formula  space group  system  method  result
Ti4ZnSnN2  P-6m2  -  LDA  ΔH_f -1.29 eV atom⁻¹
CdSnGe2O7  #5  -  GW (G0W0@PBE)  theoretical minimum direct energy gap 3.871 eV
Fe2CoPt2Ni3  Pmm2  -  PW91  DOS within ~0.2 eV of E_F 0.626 states/eV per atom; spin polarisation in the vicinity of the Fermi level -42.98 %; maximum local spin moment 2.948 Bohr magnetons
Ni2InSb  #31  uniaxial strain ε = -1.5% along [010]  WC  DOS within ~0.2 eV of E_F 0.372 states/eV per atom